When the reaction O-H* + Pd(acac)2 → O-Pd(acac)* + Hacac (first ligand exchange) on (101) surface of α-cristobalite SiO₂ with 4.9 Q³ silanols per nm² (simulation cell of area 1.63 nm²) is calculated with r2SCAN+rVV10, the computed thin-slab band gap including surface states before the reaction is 6.71 eV and the computed thin-slab band gap including surface states at the transition state is 1.81 eV.
When a regular Si-N bond near the interface of Si₃N₄ on Si(001) (0.5 Å into the Si from interface 1, total charge 0, reaction: among the atoms of Si-N + HF, a step that breaks F-H and forms Si-F and N-H) is calculated with HSE06 (remark: one path at one site in one model; not checked against measurements), the initial-state energy on the reaction path, measured from the bare neutral site and isolated HF is 0.19 eV and the final-state energy relative to the isolated neutral site and gas-phase HF is 0.07 eV.
When the etch step (*N)3Si(OH) + H2O(g) + H2O(g) → (*N)2Si(OH)2 + *NH + H2O(g) (H2O breaking the Si-N back bond, with a second H2O as the proton's relay) on non-crystalline Si₃N₄ with surface concentrations [NH₂] = 4.3 nm⁻² and [NH] = 4.3 nm⁻² (central Si with r(Si–O) = 1.65 Å and r(Si–N) = 1.73, 1.78, 1.79 Å before reaction, scissile bond 1.78 Å, A_cell = 1.16 nm²) is calculated with HSE06-D3(BJ)//r2SCAN+rVV10 (remark: r2SCAN+rVV10 missed its lab check on barriers; a higher saddle may lie on the way; its edge-sharing tetrahedra may be unusually reactive; one patch of a glass that a learned potential made; one site of one small amorphous model; the surface is metastable, as it has a lower form), the intrinsic activation barrier (referenced to the adsorbed reactants) is 1.77 eV, the energy of the transition state with respect to the infinitely separated reactants is 0.34 eV and the activation energy of the reverse reaction starting from the adsorbed products is 0.92 eV.
When randomly placed Re atoms on Ru sites in Ru (space group P63/mmc) (6.2 per 100 lattice sites) is calculated with r2SCAN on PBEsol geometries, the Fermi-level DOS per atom is 0.78 states/(eV atom).
We ran TASK on r2SCAN+rVV10 geometries on a short-circuited capacitor of tetragonal P4mm PbZr₀.₅Ti₀.₅O₃(001) with Ir-terminated IrAl(001) electrodes (17 cation planes thick, ending in (Zr,Ti)O2, ordered alloy, CsCl-type IrAl strained to fit the film, abrupt single-domain model) (remark: the same calculation in r2SCAN+rVV10 missed its lab check; the electrode is strained by up to 5.7%; sensitive to the k-mesh; carriers spilled into the film in r2SCAN+rVV10, so barriers and fields reflect a pinned band edge, not the interface; includes any change in the interface's bonding) and found that its change in electron Schottky barrier height on polarization reversal (P away from minus toward the electrode) is 1.58 eV.
When an O–O defect pair (O_P–O_P) in cubic gallium(III) phosphide (charge -2, C1 symmetry, local vibrational mode: the 2nd highest of 5, shared by the defect's O and O) is calculated with HSE06 at r2SCAN's lattice (remark: the cell may be too small), the vibrational wavenumber in the harmonic approximation using a cell with 64 sites and a single k point is 505 cm^-1.
We ran RPBE + defect scattering theory on a vacancy–O defect pair (Vac_Ti–Oᵢ) in pentatitanium trisilicide (space group P6₃/mcm) (vacancy on Ti Wyckoff site 4d) (remark: not checked against measurements; only the initial slope, as a whole at.% may add far less; only metastable, as the same atoms are lower as a pair) and found that its Tr(Δρ_0)/(3c) (c → 0) is 119 μΩ cm per at.%.
When an S atom (in F3S; bonded to 3 F, and to O of the surface) of reacted SF4 (split into F3S (on O and Zr) and F (on Zr)) on bare (1̄11) surface of monoclinic ZrO₂ (adsorbed at a surface density of 0.75 × 10¹⁴ per cm²) is calculated with PBEsol ΔSCF on r2SCAN+rVV10 geometries (remark: its lab check passed, but had no case like this; other products may be lower; less sure, as electrons probably drifted into a level that the hole pulls down), the E_B(S 2p3/2) (adsorbate-free surface E_vac = 0, calibrated to one experimental line) is 174.09 eV.
We ran HISS on O_i near the a-Al₂O₃/a-InGaZnO₄ interface (d = 6.0 Å from interface 2 into the a-InGaZnO₄, bonded to 2 O (charge +2), bonded to 1 Ga, 3 In and 1 Zn (charge -2)) (remark: one site in one model; the defect moves or rebonds away from this site; not converged with the cell's size; the same calculation in HSE06 missed its lab check) and found that its defect effective U parameter centered on charge state 0 is 1.42 eV.
We ran HSE06 on interstitial Fe in MgZn7Se8 (space group F-43m) (an ordered alloy) (remark: a lower state may be missing; less sure for a partly filled d or f shell; the host's gap may be too narrow; this method missed its lab check) and found that its (2+/+) double donor level above the valence band is 1.29 eV and its (2+/+) double donor level below the conduction band is 1.21 eV.
We ran HSE06 on r2SCAN geometries on a Zn atom (bonded to 4 O at 1.91 to 2.27 Å) in amorphous oxide with a metal composition of In:Ga:Zn = 1:1:2 (melt-quench model no. 7, without defects) (remark: such values missed their lab check; a learned potential made the glass) and found that its C_Q (e²qQ/h) of ⁶⁷Zn is -29.0 MHz.
We ran PBEsol on Cu(Mg) Σ11 (332)/[11̄0] symmetric tilt grain boundary, fcc Cu host with Mg at the boundary (one segregated atom for every 1.20 nm² of boundary) (remark: the same calculation in r2SCAN missed its lab check) and found that its E_seg at the most favorable segregation site, relative to a substitutional site in bulk Cu (negative if bound) is -0.51 eV.
When the dissociation of adsorbed MoOCl₃ into adsorbed MoCl₃ and O on Si-precovered Mo(110) (10.7 Si atoms per nm²) (A = 1.12 nm²) is calculated with harmonic transition-state theory on RPBE//rev-vdW-DF2 (remark: the surface itself rearranges; only an estimate, as no saddle converged; may be too fast, as any rise to the separated fragments isn't counted), the log10 of the rate constant of the forward reaction in s⁻¹ at 200 °C is 13.0, the log10 of the rate constant of the forward reaction in s⁻¹ at 300 °C is 13.1, the log10 of the rate constant of the forward reaction in s⁻¹ at 400 °C is 13.1 and the base-10 logarithm of the reactive sticking coefficient at 300 °C is -1.1.
When an O atom (bonded to 4 In; 2.78 Å from the defect) at an O vacancy holding two H (charge 0; as two H on metals; the missing O was bonded to 2 In and 1 Zn; nearest metals Zn at 1.9 Å, In at 2.2 Å, In at 2.4 Å, Zn at 3.2 Å and In at 3.4 Å) in amorphous In-Zn oxide (In:Zn = 5:1) is calculated with HSE06 on r2SCAN geometries (remark: such values missed their lab check; a learned potential made the glass; the structure isn't a minimum in HSE06), the ¹⁷O quadrupolar coupling constant C_Q is 1.79 MHz.
When atomic Cl on the Si-terminated C49-TiSi2(021) surface (axes a < c < b, 1.2 Cl atoms/nm², most stable site) is calculated with BEEF-vdW on rescaled rev-vdW-DF2 geometries (remark: the same calculation in rev-vdW-DF2 missed its lab check on pure metals; the real surface would probably be partly covered by its own adatoms), the reaction energy of HCl(g) → Cl* + ½ H₂(g), negative if exothermic is -1.27 eV.
When a Ge vacancy defect in hexagonal germanium oxide (overall spin moment 1 μB when the defect charge is -3, 0 μB when it is -4) is calculated with r2SCAN (remark: one charge is never the lowest (negative U); an unsure charge correction; this method missed its lab check), the (3−/4−) transition level above the valence band is 3.23 eV and the (3−/4−) transition level below the conduction band is 0.99 eV.
When Al at the Σ3 (112)[11̄0] CTB in BCC W (substituted for W, areal solute concentration 1.36 atoms/nm²) is calculated with r2SCAN, the nearest-neighbor Al-W distance (shortest) is 2.71 Å, the q_Bader(Al solute) is 1.55 e and the normal expansion relative to the clean grain boundary is -0.02 Å.
When Ca on Ga's site next to a vacancy of O in β-Ga2O3 (space group C2/m) (on the O site with 3 Ga neighbours at a mean 1.91 Å and the Ga site with 6 O neighbours at a mean 2.00 Å, net spin 1 μB at charge +2 and 0 μB at charge +1, in a metastable form at charge +2) is calculated with HISS (remark: such values missed their lab check), the vertical emission energy for radiative electron capture at charge state +2 is 3.03 eV.
When gaseous HfCl2(NMe2)2 (name: dichlorobis(dimethylamido)hafnium) is calculated with G0W0@ωB97X-D3(BJ)//ωB97X-D3(BJ) (remark: not checked against measurements), the electron binding energy of occupied level 13, numbered downward from the highest with degenerate levels taken together is 15.9 eV, the electron binding energy of occupied level 14, numbered downward from the highest with degenerate levels taken together is 16.3 eV, the electron binding energy of occupied level 15, numbered downward from the highest with degenerate levels taken together is 20.3 eV, the electron binding energy of occupied level 16, numbered downward from the highest with degenerate levels taken together is 23.3 eV, the electron binding energy of occupied level 17, numbered downward from the highest with degenerate levels taken together is 23.9 eV and the electron binding energy of occupied level 18, numbered downward from the highest with degenerate levels taken together is 27.5 eV.
When Al on Hf's site next to Y on Hf's site in HfO2 (space group Pca21) (in its lowest form at each charge) is calculated with HSE06 (remark: its two charges lie on unlike sites or axes; it may have changed its form; not checked against measurements), the Fermi level above E_V at which the stable charge state changes between 0 and -2, with +2% biaxial strain in the (001) plane is 1.498 eV.
When the adsorbed product of the step Sn(NMe2)4 → Sn(NMe2)3* + NMe2* on clean Ge(100)-p(2×2) surface with asymmetric dimers (adsorbed at a surface density of 0.78 × 10¹⁴ per cm²) is calculated with r2SCAN on r2SCAN+rVV10 geometries (remark: the product may have lower forms), the adsorbate-induced vacuum level shift relative to the adsorbate-free surface is -1.42 eV.
We ran r2SCAN+rVV10//rev-vdW-DF2 on the reaction SiHCl3* → SiHCl2* + Cl* on Si-terminated MnP-type RhSi(011) (axes b < a < c) precovered with 12.6 Si per nm² (1.58 nm² cell) (remark: the same calculation in rev-vdW-DF2 missed its lab check on clean surfaces' barriers; the search may have missed a lower arrangement of the layer; the clean surface's value is doubtful; the saddle is mainly another motion than the bond's breaking; it binds differently on the clean surface) and found that its change in apparent activation energy relative to the clean surface, both measured from the gas phase is 0.40 eV.
We ran r2SCAN + harmonic transition-state theory on B migration by the interstitial mechanism in TaSi2 (space group P6222) (in the fastest direction, within the (001) plane, under 1 bar each of B2H6 and H2, as if the solution stayed dilute and no compound formed) (remark: not checked against measurements) and found that its common logarithm of the permeability coefficient in atoms per metre per second at 100 °C is -20.4, its common logarithm of the permeability coefficient in atoms per metre per second at 400 °C is 1.1 and its common logarithm of the permeability coefficient in atoms per metre per second at 800 °C is 11.2.
We ran r2SCAN-D4//ωB97X-D3(BJ) on the gas-phase dissociative electron attachment e⁻ + Mn(EtCp)(OH) → Mn(OH) + EtCp⁻ (remark: not checked against measurements) and found that its 0 K thermochemical threshold energy is 1.43 eV.